crystal; symmetry; system; functional; remark; result
α-AlF3(01-12) at its fivefold site; -; ligand transfer F* + Ga(CH3)3 → CH3* + GaF(CH3)2, which hands CH3 to a top Al atom (originally bonded to 5 F), 1.92 nm² cell; r2SCAN+rVV10; the saddle covers only part of the step; "r(C-Al) at the TS, bond formed 2.34 Å; r(Ga-F) at the TS, bond formed 2.21 Å; r(Ga-C) at the TS, bond broken 2.08 Å; lower bound for the TS imaginary mode (magnitude) 69 1/cm"
RhCl(CO)2(ads) on B-precovered Rh(211) with an B areal density of 10.3 × 10^14 cm⁻²; -; periodic surface cell of 1.07 square nanometres; rev-vdW-DF2; it may split as it lands; "shortest Rh-B distance (adsorbate Rh, surface B) 2.03 Å; shortest rhodium-rhodium bond from adsorbate to surface 2.71 Å; shortest C-Rh distance (adsorbate C, surface Rh) 1.96 Å; shortest Cl-Rh distance (adsorbate Cl, surface Rh) 2.56 Å; largest Rh-C bond length inside the adsorbate 2.08 Å; largest C-O bond length inside the adsorbate 1.18 Å"
CH3C(CH)N* → CH2C(CH)N* + H*, Al/Cu-terminated θ-CuAl2(101); -; -; rev-vdW-DF2; the surface itself rearranges; "C–H distance in the transition state, breaking bond 1.71 Å; abs(ν_imag) at the TS, rigid slab 941 1/cm; total net Bader charge of the adsorbed species in the TS geometry -2.69 e; zero-point energy correction to the forward activation energy -0.17 eV"
aluminum arsenide (AlAs); F-43m; relaxed [100] tensile loading at a fixed hydrostatic pressure of 4 GPa, with the pressurized crystal as the stress and strain reference; r²SCAN; past the first instability in r2SCAN; "length of the most stretched Al–As bond at 27.5% tensile strain 2.573 Å; length of the most stretched Al–As bond at 30% tensile strain 2.592 Å; length of the most stretched Al–As bond at 32.5% tensile strain 2.606 Å; length of the most stretched Al–As bond at 35% tensile strain 2.617 Å"
gallium zinc oxide (amorphous, 1 Ga per 1 Zn); -; Ga atom (bonded to 4 O at 1.82 to 1.89 Å) (the lower in coupling of 2 such), quenched sample no. 6, free of defects; HSE06 on r2SCAN geometries; "such values missed their lab check; a learned potential made the glass"; ⁷¹Ga C_Q 15.5 MHz
a-In–Ga–Zn–O with cation ratio In:Ga:Zn = 2:3:1; -; "metal with a share of the trapped electrons at interstitial H (charge -1; with two electrons trapped on metals)"; r2SCAN ΔSCF; "not checked against measurements; a learned potential made the glass; without the cell's charged background, about 0.2 eV higher per unit of positive charge; some sites may ionize in a larger cell; some sites aren't minima in HSE06; most sites include a lasting rearrangement of the glass; most sites are probably less stable than at charge +1"; "site-averaged Ga 2p CLS (20 Ga sites, site BE minus mean Ga BE in the defect-free film) -0.53 eV; lowest Ga 2p chemical shift from the mean gallium binding energy in the defect-free film (20 sites where the atom is gallium) -0.96 eV; XPS binding-energy shift of Ga 2p from the gallium average in the defect-free film (highest value among 20 sites where the probed atom is Ga) 0.11 eV"
ruthenium metal (Ru); P6_3/mmc; indium atoms randomly occupying ruthenium lattice sites, concentration of 12.0 per 100 host sites, no thermal vibrations, isotropic average; PBEsol + Kubo-Greenwood; -; "ρ0 78.1 μΩ-cm; residual resistivity per unit defect concentration 6.5 μΩ cm per % of sites"
NbAs; I41md; free-standing 0.68 nm thick (112) film, 6 atomic layers, unlike faces with the top one Nb-terminated, with 3.2 H atoms/nm² adsorbed in an ordered layer on the top face, 300 K, current along [1-10], by projection on atomic spheres; r²SCAN; "magnetic here, unlike the bulk, perhaps spuriously; functionals differ widely on its moments; gapped, so only thermal carriers conduct and the value is very unsure"; "ballistic conductance fraction on the H adatoms 0.2 %; fraction of the ballistic conductance carried by layer 1 from the top (Nb) 44.2 %; fraction of the ballistic conductance carried by layer 2 from the top (As) 3.9 %; fraction of the ballistic conductance carried by layer 3 from the top (Nb) 21.1 %; fraction of the ballistic conductance carried by layer 4 from the top (As) 2.2 %; fraction of the ballistic conductance carried by layer 5 from the top (Nb) 26.1 %"